Calculated properties

LDA (VWN) gives Ni2Cu (space group P-3m1, #164) a density of states within about 0.2 eV of the Fermi level of 1.375 states/eV per atom, a mean Fermi velocity of 2.434 10⁵ m/s, a spin polarisation near the Fermi level of -65.68 % and a largest spin moment on one atom of 0.447 μB.

PET-OMat-S (machine-learned potential) predicts that Na2CeN2 (space group P-3m1, #164) has a lowest optical phonon at the zone centre (negative if imaginary) of 138.2 cm⁻¹.

PBEsol gives MgV3N (space group Pm-3m) a formation energy of -0.4 eV/atom.

r²SCAN gives ordered BaCaZnAs0.5P0.5Bi (space group Cm, #8) (at p = 6 GPa) a volume of 26 Å³/atom.

LDA predicts that a sheet of Pt2SSe3 (remark: doubtful) has an electron affinity of 4.8 eV.

PET-OMat-S (machine-learned potential) predicts that Cs2InCrI6 (space group Fm-3m) (remark: not the ground state) has a volume of 45 Å³/atom.

WC predicts that Sr2SiCN4 (space group C2/m) (-1.6% biaxial strain in the (001) plane) has a calculated smallest direct gap of 1.452 eV.

OFR2 predicts that Co5Pd4Ni (space group P3m1, #156) has a magnetic moment of 1.1 μB/atom.